Simulation summary

| crystal | space group | system | method | remark | result |
|---|---|---|---|---|---|
| Ag5 Mg5 Zn2 | C2/m | Sn-on-Zn substitution, sublattice concentration 1/6 | r2SCAN+SOC | - | density of states within about 0.4 eV of the Fermi level 0.284 states/eV per atom |
| In1 Pd6 Zr1 | P4/mmm | - | PBEsol | - | density of states within about 0.4 eV of the Fermi level 0.448 states/eV per atom |
| Nb10 Ta1(110) surface | C2/m | 9.6-Å-thick slab | PBEsol | - | work function 3.63 eV |
| ZnCd5O6 | P31m | - | r2SCAN | - | bulk modulus 112 GPa |
| Mo2 S3 Se3 W1 | P3m1 | Bi-on-Se substitution (site 2 of 3), sublattice concentration 1/12 | LDA | doubtful: the moment doesn't fit the electron count, so bands are partly filled on this k-mesh | net spin moment of the cell 0.780 μB; largest spin moment on one atom 0.093 μB |
| As7 Ga3 In5 P1 | Pmm2 | Zn-on-Ga substitution (next to 3 As and 1 P), sublattice concentration 1/6 | r2SCAN+SOC | doubtful: it includes the strain energy of another functional's geometry | substitution energy 0.65 eV |
| Al1 Ga2 In1 P3 Sb1 | Pm | - | HSE06 | - | energy of formation -0.38 eV per atom |
| Pt5Al | Cmmm | Au substituting for Pt (site 1 of 3), 1 in 30 | HISS | - | density of states within about 0.4 eV of the Fermi level 0.493 states/eV per atom |
| Al4 Cu1 Ti5 | P4/mmm | - | PBEsol | - | elastic constant C33 178.4 GPa; elastic constant C44 114.2 GPa; Poisson's ratio (Hill average) 0.261; longitudinal speed of sound in a polycrystal 7.003 km/s; transverse speed of sound in a polycrystal 3.980 km/s; elastic Debye temperature 530.1 K |
| Ca3 N1 Sb1 | P6_3/mmc | Sn-on-Sb substitution, sublattice concentration 1/6 | r2SCAN | - | lattice constant a 6.877 Å; lattice constant c 5.906 Å; mean distance from the doped site to its 12 nearest neighbours 3.528 Å; change in volume per atom -0.284 % |
| Pb2SnHgTe4 | P2/m | - | PET-MAD-S 1.6 (machine-learned potential) | - | volume 32.8 Å³ per atom |
| Ca2 Ga6 Y1(10-10) surface | P6/mmm | 12.7-Å-thick slab | WC | doubtful | density of states within about 0.2 eV of the Fermi level 0.483 states/eV per atom |
| Mo1 O4 Ta1 | Cmmm | - | BEEF-vdW | doubtful: it includes the strain energy of another functional's geometry | energy of formation -2.20 eV per atom |
| Sc3RuAl3Sn2 | P-62m | (10-10) surface, 6.0 Å film | r2SCAN+rVV10 | - | surface energy 1.38 J/m² |
| K2CdN12 | C2/m | neutral K vacancy, 45-atom cell, from the pure elements | HSE06 | doubtful: it includes the strain energy of another functional's geometry | defect formation energy 4.66 eV |
| fluorite NpO2 | - | - | PBEsol | - | largest spin moment on one atom 2.648 μB |